First-principles data

Q: What does r²SCAN give for Ta4Ir [I4/m]?
A: The theoretical density is 17.79 g/cm3, the mean NN distance is 2.798 angstrom, the a-axis length is 7.175 angstrom, the c lattice constant is 3.321 angstrom and the average distance from the Ir site to its 14 nearest neighbors is 2.994 angstrom.

Task: estimate the PBEsol result for LuHfNi2Ga4 [Amm2].
Answer: theoretical density 10.18 g/cm3, mean NN distance 2.494 angstrom, a-axis length 6.344 angstrom, lattice parameter b 4.050 angstrom, c lattice constant 9.520 angstrom and average distance from the Hf site to its 13 nearest neighbors 2.945 angstrom

Task: estimate the HSE06 result for K2CaMnV2O8 [P-3m1].
Answer: theoretical density 3.409 g/cm3, mean NN distance 1.899 angstrom, a-axis length 5.652 angstrom, c lattice constant 7.095 angstrom and average distance from the Ca site to its 6 nearest neighbors 2.650 angstrom

Task: estimate the PBEsol result for cubic MnCsCl₃ ((001) plane strained biaxially by -1.5%).
Answer: theoretical density 3.964 g/cm3, mean NN distance 2.684 angstrom, min. Cl–1NN distance 2.466 angstrom, maximum distance from Cl to its first-shell neighbors 2.533 angstrom and out-of-plane strain ε_⊥ for the (001) orientation 1.181 %
Experimentally, unstrained MnCsCl3 (MnCsCl3 I (rhombohedral, 9-layer), R-3m) has a density of 3.48 g/cm³ (immersion).

Q: What does r²SCAN give for Pd₃Ir₃ScY₅ [Imm2, No. 44]?
A: The theoretical density is 9.591 g/cm3, the mean NN distance is 2.905 angstrom, the a-axis length is 4.841 angstrom, the lattice parameter b is 14.56 angstrom, the c lattice constant is 6.806 angstrom and the average distance from the Ir site to its 14 nearest neighbors is 3.158 angstrom.

Q: What does r²SCAN give for Y₂LaO₄ [Cmcm, No. 63]?
A: The theoretical density is 6.098 g/cm3, the mean NN distance is 2.299 angstrom, the a-axis length is 3.354 angstrom, the lattice parameter b is 11.21 angstrom, the c lattice constant is 11.03 angstrom and the average distance from the Y site to its 6 nearest neighbors is 2.322 angstrom.

Q: What does r2SCAN+rVV10 give for Ge₂Pb₃ZnO₆ [P4mm, No. 99]?
A: The theoretical density is 7.661 g/cm3, the mean NN distance is 2.124 angstrom, the a-axis length is 3.811 angstrom, the c lattice constant is 13.85 angstrom and the average distance from the Pb site to its 4 nearest neighbors is 2.290 angstrom.

Q: What does r²SCAN give for ZrSiC2 [Pmm2]?
A: The theoretical density is 4.716 g/cm3, the mean NN distance is 1.843 angstrom, the a-axis length is 2.643 angstrom, the lattice parameter b is 3.103 angstrom, the c lattice constant is 6.155 angstrom and the average distance from the Zr site to its 2 nearest neighbors is 2.310 angstrom.

Q: What does HSE06 give for Ba₂PH [P4/nmm, No. 129]?
A: The theoretical density is 4.646 g/cm3, the mean NN distance is 2.726 angstrom, the a-axis length is 4.917 angstrom, the c lattice constant is 9.068 angstrom and the average distance from the P site to its 14 nearest neighbors is 3.581 angstrom.

Q: What does r²SCAN give for zinc-blende GaSb [F4̄3m, No. 216] ((001) plane strained biaxially by -2.4%)?
A: The theoretical density is 5.673 g/cm3, the mean NN distance is 2.632 angstrom, the min. Ga–1NN distance is 2.632 angstrom, the maximum distance from Ga to its first-shell neighbors is 2.632 angstrom and the out-of-plane strain ε_⊥ for the (001) orientation is 2.023 %.
Experiment gives unstrained GaSb (F-43m) a density of 5.6137 g/cm³ (single crystal, 298 K).

Task: estimate the PBEsol result for SrVF6 [R-3m] (spins alternating (10-11) planes).
Answer: theoretical density 4.144 g/cm3 and mean NN distance 1.945 angstrom

Task: estimate the r²SCAN result for Al₂ZnLaGe [I4mm, No. 107].
Answer: theoretical density 5.524 g/cm3, mean NN distance 2.662 angstrom, a-axis length 4.256 angstrom, c lattice constant 10.98 angstrom and average distance from the Ge site to its 5 nearest neighbors 2.637 angstrom

Task: estimate the r²SCAN result for NiTa [Pnma, No. 62].
Answer: theoretical density 13.88 g/cm3, mean NN distance 2.530 angstrom, a-axis length 5.754 angstrom, lattice parameter b 3.945 angstrom, c lattice constant 5.051 angstrom and average distance from the Ni site to its 11 nearest neighbors 2.662 angstrom

Task: estimate the HSE06 result for Sc₂GeS₄ [C2/m, No. 12].
Answer: theoretical density 3.180 g/cm3, mean NN distance 2.558 angstrom, a-axis length 14.02 angstrom, lattice parameter b 3.727 angstrom, c lattice constant 6.444 angstrom and β angle of the conventional unit cell 115.6 deg

Q: What does r²SCAN give for Ga₆Cs [Pm3̄m, No. 221]?
A: The theoretical density is 4.229 g/cm3, the mean NN distance is 2.649 angstrom, the a-axis length is 6.004 angstrom and the average distance from the Cs site to its 24 nearest neighbors is 4.406 angstrom.

Q: What does PBEsol give for Co5Pt2PdNi2 [P4/mmm]?
A: The theoretical density is 12.65 g/cm3, the mean NN distance is 2.508 angstrom, the a-axis length is 2.595 angstrom, the c lattice constant is 17.71 angstrom and the average distance from the Co site to its 12 nearest neighbors is 2.566 angstrom.

Task: estimate the r²SCAN result for AlNi [P2₁3, No. 198].
Answer: theoretical density 5.931 g/cm3, mean NN distance 2.389 angstrom, a-axis length 4.578 angstrom and average distance from the Ni site to its 13 nearest neighbors 2.621 angstrom
Experimentally, AlNi (B2, Pm-3m) has a density of 5.9 g/cm³.

Q: What does HSE06 give for PdBaO₃ [P6₃/mmc, No. 194]?
A: The theoretical density is 6.555 g/cm3, the mean NN distance is 2.166 angstrom, the a-axis length is 5.706 angstrom, the c lattice constant is 5.243 angstrom and the average distance from the Pd site to its 6 nearest neighbors is 1.994 angstrom.

Task: estimate the PBEsol result for ZrFe₄Hf [F4̄3m, No. 216] (+1% [001] uniaxial strain).
Answer: theoretical density 9.969 g/cm3, mean NN distance 2.566 angstrom, min. Hf–1NN distance 2.851 angstrom, maximum distance from Hf to its first-shell neighbors 2.988 angstrom and strain averaged over the two transverse directions -0.344 %

Q: What does PBEsol give for AgMg5 [I4/mcm]?
A: The theoretical density is 2.856 g/cm3, the mean NN distance is 2.851 angstrom, the a-axis length is 6.850 angstrom, the c lattice constant is 11.37 angstrom and the average distance from the Mg site to its first coordination shell is 3.062 angstrom.

Task: estimate the PBEsol result for Co₅CuGe₃ [P6₃/mcm, No. 193].
Answer: theoretical density 9.345 g/cm3, mean NN distance 2.348 angstrom, a-axis length 6.912 angstrom, c lattice constant 4.949 angstrom and average distance from the Cu site to its 14 nearest neighbors 2.603 angstrom

Task: estimate the r2SCAN+rVV10 result for ReSnS₂Se₂ [C2/m, No. 12].
Answer: theoretical density 6.273 g/cm3, mean NN distance 2.502 angstrom, a-axis length 13.28 angstrom, lattice parameter b 3.633 angstrom, c lattice constant 6.482 angstrom and β angle of the conventional unit cell 116.9 deg

Q: What does r2SCAN+D3(BJ) give for NbTi₃Se₈ [P6̄m2, No. 187]?
A: The theoretical density is 5.534 g/cm3, the mean NN distance is 2.573 angstrom, the a-axis length is 3.478 angstrom, the c lattice constant is 24.87 angstrom and the average distance from the Ti site to its 6 nearest neighbors is 2.565 angstrom.

Task: estimate the r²SCAN result for Sr2Pt3CdSb4 [P-4m2].
Answer: theoretical density 9.289 g/cm3, mean NN distance 2.864 angstrom, a-axis length 4.683 angstrom, c lattice constant 11.08 angstrom and average distance from the Cd site to its 4 nearest neighbors 2.822 angstrom